First-principles data

[SevenNet-l3i5 (machine-learned potential)] Ni2IrTiSi4 (No. 6): lowest ω_opt(Γ) (< 0 if imaginary) = 96.05 cm-1
[DFT-LDA] Al2NiLi (No. 225): lowest ω_opt(Γ) (< 0 if imaginary) = 225.2 cm-1
[DFT (PBE)] CSi3 (No. 160): lowest ω_opt(Γ) (< 0 if imaginary) = 149.9 cm-1
[rev-vdW-DF2] PdPtSe2S2 (No. 4): lowest ω_opt(Γ) (< 0 if imaginary) = 12.70 cm-1
[optB88-vdW] wurtzite cadmium(II) selenide, ε = +3% along [0001], all other strain components zero: lowest ω_opt(Γ) (< 0 if imaginary) = 29.22 cm-1
[PW91] NiAs-type nickel monotelluride (No. 194): lowest ω_opt(Γ) (< 0 if imaginary) = 109.5 cm-1
[SevenNet-0 (machine-learned potential)] In2GaAlS6 (Cm): lowest ω_opt(Γ) (< 0 if imaginary) = -50.68 cm-1
[PET-MAD-S 1.6+D3(BJ) (machine-learned potential)] PtS2 (platinum disulphide) (No. 164), ε = +1.6% along [1-100], all other strain components zero (remark: doubtful: it relaxed to a cell whose proportions differ from the given one's by over 8%): lowest ω_opt(Γ) (< 0 if imaginary) = 298.3 cm-1
[DFT (PBE)] LiCsClI (No. 160): lowest ω_opt(Γ) (< 0 if imaginary) = -61.03 cm-1, mean clamped-ion dielectric constant = 3.038, orientationally averaged refractive index in the long-wavelength limit = 1.743, birefringence (n_e − n_o) = 0.013
[PET-OMat-S (machine-learned potential)] Mg3S2Se (No. 139): lowest ω_opt(Γ) (< 0 if imaginary) = 91.75 cm-1
[MACE-MPA-0 (machine-learned potential)] HgSrPBr (No. 25): lowest ω_opt(Γ) (< 0 if imaginary) = 36.71 cm-1
[DFT (PBEsol)] FeCo3 (No. 221): lowest ω_opt(Γ) (< 0 if imaginary) = 202.2 cm-1
[DFT-LDA] SnPbSSe (No. 25) (remark: doubtful): lowest ω_opt(Γ) (< 0 if imaginary) = -100.4 cm-1
[PBE+D3(BJ)] PtSSe (No. 187), cell parameters taken from MoSSe: lowest ω_opt(Γ) (< 0 if imaginary) = -37.80 cm-1
[DFT (PBEsol)] GeC (germanium carbide) (No. 186), cell parameters taken from SiC: lowest ω_opt(Γ) (< 0 if imaginary) = 117.7 cm-1, mean clamped-ion dielectric constant = 7.327, orientationally averaged refractive index in the long-wavelength limit = 2.707, birefringence (n_e − n_o) = 0.040
[PET-OMAD-S (machine-learned potential)] TiHf3C4 (No. 47): lowest ω_opt(Γ) (< 0 if imaginary) = 132.0 cm-1
[MACE-MPA-0+D3(BJ) (machine-learned potential)] Sn2TiHfS8 (No. 12): lowest ω_opt(Γ) (< 0 if imaginary) = 42.61 cm-1
[DFT-LDA] Pt2S3Se (No. 156): lowest ω_opt(Γ) (< 0 if imaginary) = 50.82 cm-1
[PET-OMat-S (machine-learned potential)] MnNbC2 (Amm2): lowest ω_opt(Γ) (< 0 if imaginary) = 32.66 cm-1
[PBE+D3(BJ)] Mo2SSe2Te (No. 156), (0001) in-plane biaxial strain of +1.5%: lowest ω_opt(Γ) (< 0 if imaginary) = 31.12 cm-1
[DFT (PBEsol)] LuScAl2O6 (I-42m), on the lattice of LaScAl2O6: lowest ω_opt(Γ) (< 0 if imaginary) = -248.3 cm-1
[DFT (PBEsol)] Al2GaP2N (No. 156): lowest ω_opt(Γ) (< 0 if imaginary) = 79.83 cm-1
[PET-OMat-S (machine-learned potential)] cubic strontium difluoride (No. 225), biaxially strained by +2% in the (110) plane, cell otherwise fixed: lowest ω_opt(Γ) (< 0 if imaginary) = 171.9 cm-1
[DFT (PBEsol)] W3MoO12 (Pmm2), +0.8% biaxial strain in the (001) plane: lowest ω_opt(Γ) (< 0 if imaginary) = -256.4 cm-1